Simulation summary

When As on O's site in HfZrO4 (Cmmm) (on the 4g site with 1 Hf + 2 Zr neighbours at a mean 2.10 Å) is calculated with HSE06 (remark: an unsure finite-size correction; the carriers may be the host's own; a charge may not be stable; the host's gap may be too narrow; not checked against measurements), the (7+/5+) level relative to the valence band maximum is 0.39 eV and the (7+/5+) level's depth below the conduction band minimum is 4.97 eV.
We ran DD-r²SCAN on Y-site Sn in C-type yttrium oxide (on the Y site with 6 O neighbours at a mean 2.28 Å, net spin 1 μB at charge -2 and 0 μB at charge -3) (remark: one charge is never the lowest (negative U)) and found that its (2-/3-) level relative to the valence band maximum is 6.08 eV and its (2-/3-) level's depth below the conduction band minimum is 0.74 eV.
When a Fe interstitial in normal spinel magnesium aluminate is calculated with DD-RSH-CAM (remark: a lower state may be missing; less sure for a partly filled d or f shell; the host's gap may be too wide; this method missed its lab check), the (3+/2+) level relative to the valence band maximum is 3.78 eV, the (3+/2+) level's depth below the conduction band minimum is 5.46 eV, the (2+/+) level relative to the valence band maximum is 7.17 eV, the (2+/+) level's depth below the conduction band minimum is 2.07 eV, the (+/-) level relative to the valence band maximum is 8.52 eV and the (+/-) level's depth below the conduction band minimum is 0.71 eV.
We ran PBEsol on r²SCAN geometries on an extra Sc atom in organosilicate glass (SiCOH) with one methyl group to three Si (mean over cells' lowest sites) (remark: not checked against measurements; the glass is a bond-switching model) and found that its (2+/+) level relative to the valence band maximum is 1.43 eV and its (+/0) level relative to the valence band maximum is 4.35 eV.
When Li on Ga's site next to interstitial F in wurtzite GaN (P63mc) (net spin 0 μB at charge +1 and 1 μB at charge 0) is calculated with r2SCAN (remark: the same atoms are lower as another defect; the spin is unsure; may be a broken-symmetry spin state; one charge would lose its carrier to a band; this method missed its lab check), the (+/0) level relative to the valence band maximum is -0.05 eV and the donor ionization energy (+/0) is 2.42 eV.
When a native Si interstitial neighboring a Bi substitutional in diamond cubic silicon (Fd-3m) (net spin 0 μB at charge +3 and 1 μB at charge +2) is calculated with HISS (remark: one charge is never the lowest (negative U); the pair isn't bound at some charges; this method missed its lab check), the (3+/2+) level relative to the valence band maximum is 0.45 eV and the (3+/2+) level's depth below the conduction band minimum is 0.96 eV.
When an Ni atom inserted into amorphous As2Se3 (mean over cells' lowest sites) is calculated with r²SCAN+rVV10 on r²SCAN geometries (remark: not checked against measurements; a learned potential made the glass; the guest binds to a flaw of the glass in some cells), the (2+/+) level relative to the valence band maximum is 0.12 eV, the (+/0) level relative to the valence band maximum is 0.24 eV and the acceptor ionization energy (0/-) is 1.05 eV.
When O-site S neighboring Ga-site Mg in beta-gallium oxide (C2/m) (in its lowest form at each charge) is calculated with DD-r²SCAN (remark: the pair may not be bound; not checked against measurements), the (+/-) level relative to the valence band maximum is 2.70 eV, the rate of change with pressure of ET − EV for the (+1/-1) level is 5 meV/GPa and the d(EC − ET)/dp, +1/-1 level is 40 meV/GPa.
When N on O's site in HfO2 (Pca21) (on the O site with 3 Hf neighbours at a mean 2.10 Å, net spin 0 μB at charge +3 and 1 μB at charge +2) is calculated with r2SCAN (remark: it has rearranged away from the named sites; this method missed its lab check), the (3+/2+) level relative to the valence band maximum is 0.65 eV and the (3+/2+) level's depth below the conduction band minimum is 4.28 eV.
We ran r2SCAN on S on C's site next to interstitial C in 4H-SiC (P63mc) (on the quasi-cubic site of C, net spin 1 μB at charge +3 and 0 μB at charge +2, in a metastable form at charge +2) (remark: the pair isn't bound at some charges; this method missed its lab check) and found that its (3+/2+) level relative to the valence band maximum is 0.34 eV and its (3+/2+) level's depth below the conduction band minimum is 2.27 eV.
We ran r2SCAN on an extra Mo atom in borophosphosilicate glass at a 3:2:14 ratio of B to P to Si (mean over cells' lowest sites) (remark: not checked against measurements; the glass is a bond-switching model) and found that its (3+/2+) level relative to the valence band maximum is 0.20 eV, its (2+/+) level relative to the valence band maximum is 2.30 eV and its (+/0) level relative to the valence band maximum is 2.38 eV.
We ran DD-r²SCAN on Si-site B neighboring Si-site Al in hafnon (hafnium silicate) (in its lowest form at each charge) (remark: not checked against measurements) and found that its acceptor ionization energy (0/-) is 1.75 eV, its rate of change with pressure of ET − EV for the (0/-1) level is -22 meV/GPa and its d(EC − ET)/dp, 0/-1 level is 46 meV/GPa.
We ran HSE06 + a hydrogenic model with r²SCAN's band mass on Pb-site Na in clausthalite (lead selenide) (remark: spin-orbit coupling matters here, and is left out; this method missed its lab check) and found that its acceptor ionization energy (0/-) is 0.00 eV and its (0/-) level's depth below the conduction band minimum is 0.72 eV.
We ran DD-RSH-CAM on a Pt interstitial in sphalerite zinc selenide (remark: a lower state may be missing; spin-orbit coupling matters here, and is left out; less sure for a partly filled d or f shell; this method missed its lab check) and found that its (2+/0) level relative to the valence band maximum is 0.82 eV and its (2+/0) level's depth below the conduction band minimum is 2.26 eV.
When Si-site Mg neighboring Si-site C in alpha-quartz silica (P3_221) (in its lowest form at each charge) is calculated with DD-r²SCAN (remark: not checked against measurements), the acceptor ionization energy (0/-) is 3.79 eV.
We ran r2SCAN on a Cr substitutional in cubic diamond (carbon) (in its lowest form at each charge) and found that its acceptor ionization energy (0/-) is 3.63 eV, its rate of change with pressure of ET − EV for the (0/-1) level is 1 meV/GPa and its d(EC − ET)/dp, 0/-1 level is 4 meV/GPa.